Calculated properties

α-cristobalite SiO2(101) with 4.9 Cl per nm², bis(ethylbenzene)molybdenum adsorbed, 1.63 nm² cell, gas at 10 Pa by transition-state theory on r2SCAN+rVV10 (remark: not checked against measurements) → log10(equilibrium coverage) of the molecularly adsorbed species at 250 °C, as a fraction of sites and with reactions neglected -8.8
(2×1)-reconstructed Si(100) with each dimer capped by one NH₂ and one H (NH₂ groups all on the same side of the row), reaction N-H* + Hf(MeCp)2Me(OMe) → N-Hf(MeCp)2(OMe)* + CH4 (Hf(MeCp)2Me(OMe) = methoxo(methyl)bis(methylcyclopentadienyl)hafnium), 1.18 nm² slab cell, gas phase at 10 Pa by transition-state theory on optB88-vdW//r2SCAN+rVV10 (remark: not checked against measurements) → −kB d ln k_des/d(1/T) of the gaseous product at 250 °C 0.03 eV, base-10 logarithm of the product desorption rate constant in s⁻¹ at 250 °C 12.5
Si₀.₅Ge₀.₅(100) with Si-OH and Ge-H on every dimer, zigzagging between the two sides of the row, reaction O-H* + Ru(tmm)(CO)3 → O-Ru(CO)3(tmm·H)* (Ru(tmm)(CO)3 = tricarbonyl(trimethylenemethane)ruthenium) at a full inhibitor layer of (dimethylamino)trimethylsilane (bound by SiMe3(NMe2) + H* → SiC3H9* + C2H7N; 3.3 per nm²), less one molecule per cell,, A = 1.22 nm² per cell by rev-vdW-DF2//r2SCAN+rVV10 (remark: not checked against measurements; one random arrangement of the alloy) → ETS relative to the separated reactants 0.98 eV, barrier height measured from the adsorbed state 1.45 eV, transition-state energy difference between the inhibited and uninhibited surfaces (inhibited − uninhibited, each at its best site) 0.54 eV, reaction energy with the products still adsorbed, referenced to the separated reactants 0.10 eV
clean copper (111) surface, reaction Ru(EtCp)2 → C14H17Ru* + H* (by C-H scission; Ru(EtCp)2 = bis(ethylcyclopentadienyl)ruthenium) at a full inhibitor layer of 1,2,4-triazole (bound by triazole → C2H2N3* + ½ H2; 5.4 per nm²), 1.48 nm² slab cell, gas phase at 10 Pa by transition-state theory on r2SCAN+rVV10 (remark: not checked against measurements; a lower path may exist; assumes that the H is carried off; the inhibitors move aside, over an unknown barrier; with estimated vibrations) → log10 of the net turnover frequency in s⁻¹ at 150 °C, neglecting competing reactions -13.0, log10 of the net turnover frequency in s⁻¹ at 250 °C, neglecting competing reactions -10.7, log10 of the net turnover frequency in s⁻¹ at 350 °C, neglecting competing reactions -9.0
w-CoO(0001) with a bridging OH density of 5.7 × 10¹⁴ cm⁻² (Co native oxide model), reaction [C4H9O3P]* + Ru(tmm)(CO)3 → [C4H9O3P]Ru(tmm)(CO)2* + CO (Ru(tmm)(CO)3 = tricarbonyl(trimethylenemethane)ruthenium) at a full inhibitor layer of butylphosphonic acid (bound by BuPO3H2 → PC4H10O3* + H*; 2.8 per nm²), less one molecule per cell,, A = 1.40 nm² per cell by optB88-vdW//r2SCAN+rVV10 (remark: not checked against measurements; this method nearly closes the oxide's gap) → reaction energy with the products still adsorbed, referenced to the separated reactants 0.27 eV, overall energy change of reaction from isolated reactants to isolated products 0.44 eV
bare (100) face of TiN, reaction [C5H7O2]* + Mo(cht)(CO)3 → [C5H7O2]Mo(cht)(CO)2* + CO (Mo(cht)(CO)3 = tricarbonyl(cycloheptatriene)molybdenum) at a full inhibitor layer of acetylacetone (enol) (bound by Hacac → C5H7O2* + ½ H2; 3.4 per nm²), less one molecule per cell,, 1.78 nm² slab cell, gas phase at 10 Pa by transition-state theory on rev-vdW-DF2//r2SCAN+rVV10 (remark: not checked against measurements; a spectator ligand has slipped on or left its metal; with estimated vibrations) → log10 of the net turnover frequency in s⁻¹ at 150 °C, neglecting competing reactions -20.2, log10 of the net turnover frequency in s⁻¹ at 250 °C, neglecting competing reactions -17.0, log10 of the net turnover frequency in s⁻¹ at 350 °C, neglecting competing reactions -14.8
bare cubic-phase TaN(100) with a distortion, MoCl5 adsorbed on a full inhibitor layer of butylphosphonic acid (bound by BuPO3H2 → PC4H10O3* + ½ H2; 5.2 per nm²), less one molecule per cell,, A = 1.54 nm² per cell by optB88-vdW//r2SCAN+rVV10 (remark: not checked against measurements; its electronic state is in doubt; the adsorbed precursor is ionized, so this holds only at about one per cell; the ideal slab's distortion is peculiar to this cell; the reference layer relaxed to a lower form) → molecular adsorption energy, E(surface + molecule) − E(surface) − E(molecule) -2.28 eV
amorphous HfO2 with 6.7 OH per nm², H2O adsorbed on a full inhibitor layer of 1-hexyne (bound by BuCCH + OH* → C6H9* + H2O; 5.0 per nm²), 1.19 nm² cell by HSE06-D3(BJ)//r2SCAN+rVV10 (remark: r2SCAN+rVV10 missed its lab check on layers' densities and losses; one patch of a glass that a learned potential made; the reference surface relaxed to a lower form) → molecular adsorption energy, E(surface + molecule) − E(surface) − E(molecule) -0.82 eV